With DFT-PBEsol, we obtain for W6Ni7 (R-3m) (+1% (0001) biaxial strain) a volume of 13 Å³ per atom.
With RPA@r²SCAN, we obtain for Nb4VCo5 (P4/mmm) a heat of formation of 0.0 eV atom⁻¹.
With MACE-MPA-0 (machine-learned potential), we obtain for HfTa2Mn3 (I4/mmm) (I4/mmm ordering, 67% unlike pairs) a transverse sound velocity v_t of the polycrystalline aggregate of 2.842 km s⁻¹ and a Debye temperature Θ_D from the average sound velocity of 384.9 K.
With mTASK, we obtain for CaPdNiGa2 (I-4m2) (at 2.5 GPa) a DOS near E_F (about ±0.2 eV) of 0.425 states/eV per atom.
Calculations on ScNbO4 (Cmmm) with HLE16 yield an electron effective mass m* of 0.95 m₀.
With DFT (r2SCAN), we obtain for WCo4NiSi9 (R3m) ([1-100] axis strained uniaxially by -2.4%) a ⟨ε_⊥⟩ of 0.740 %.
With HLE16, we obtain for Na2LiWO3Cl3 (R3) (remark: doubtful) an electron effective mass m* of 5.59 m₀.
Calculations on Pu4As3P (Pm-3m) (+1.5% (001) biaxial strain) with DFT-PBEsol yield a D_calc of 10.64 g cm⁻³, a nearest-neighbor distance averaged over all atoms of 2.854 Å, a smallest first-neighbour distance of arsenic of 2.854 Å, a longest center-to-vertex distance in the As coordination polyhedron of 2.902 Å and a relative change in the (001) interplanar spacing of -0.167 %.
With MACE-MPA-0 (machine-learned potential), we obtain for In5Ga3Bi8 (C2/m) a volume of 29 Å³ per atom.
With DFT-PBEsol, we obtain for CaEuFe4Si4 (Cmmm) a unit-cell edge length a of 5.528 Å, a b of 9.794 Å, a c lattice constant of 5.525 Å, a D_calc of 5.859 g cm⁻³, a nearest-neighbor distance averaged over all atoms of 2.416 Å and a smallest first-neighbour distance of iron of 2.256 Å.
Calculations on TiWN2 (P3m1) ([1-100] axis strained uniaxially by -0.8%) with DFT-PBEsol yield a unit-cell edge length a of 3.035 Å, a c lattice constant of 11.66 Å, a D_calc of 9.216 g cm⁻³, a nearest-neighbor distance averaged over all atoms of 1.942 Å, a smallest first-neighbour distance of tungsten of 1.938 Å and a longest center-to-vertex distance in the W coordination polyhedron of 2.087 Å.
Calculations on CrNi2AuN (P4/mmm) with DFT-PBEsol (remark: not the ground state) yield a spin polarization near the Fermi level of 11.41 %, a Voigt–Reuss–Hill shear modulus of 88.75 GPa, a Young's modulus (Voigt–Reuss–Hill average) of 234.7 GPa, a c11 of 337.2 GPa, a c12 of 165.2 GPa and a c13 of 136.7 GPa.
With MACE-MPA-0 (machine-learned potential), we obtain for Zr3Ni4 (I4/mmm) a volume of 16 Å³ per atom.
Calculations on Sr2BiTaO6 (Fm-3m) with AM05 yield a volume of 16 Å³ per atom.
Calculations on HfTiAu2Cu2In2 (I-4) with MACE-MPA-0 (machine-learned potential) yield a volume of 18 Å³ per atom.
Calculations on zincblende SiGe (-3.6% strain along [001], no Poisson relaxation) with PBEsol0 yield a calculated direct gap E_g,dir of 3.574 eV.
Calculations on Cd5HgSe4Te2 (P3m1) with DFT-PBEsol (remark: without LO-TO splitting) yield a highest-frequency Γ mode without LO–TO splitting of 191 cm^-1.
Calculations on Co2Pd2Mn (I4mm) with HISS yield a magnetic moment of 1.7 Bohr magnetons per atom.
Calculations on MgHg2ZnTe4 (R3m) (R3m order with 40% unlike pairs) with PET-MAD-S 1.6+D3(BJ) (machine-learned potential) yield a volume of 33 Å³ per atom.
Calculations on Pb4SSe2Te (Cccm) with hybrid DFT (HSE06) yield a calculated VBM–CBM gap of 0.6 eV.
Calculations on Al2OTe2 (Imm2) with SCAN yield a calculated direct gap E_g,dir of 2.740 eV.
With hybrid DFT (HSE06), we obtain for SrIn2SnO6 (R-3) a calculated direct gap E_g,dir of 3.967 eV.
Calculations on SnC (P63/mmc) with N12 (remark: doubtful: it includes the strain energy of another functional's geometry) yield a heat of formation of 1.3 eV atom⁻¹.
Calculations on AlW8 (I4/mmm) with EAM (force field) yield a lowest q = 0 optical phonon frequency ν_opt (minus sign if imaginary) of 106.2 cm^-1.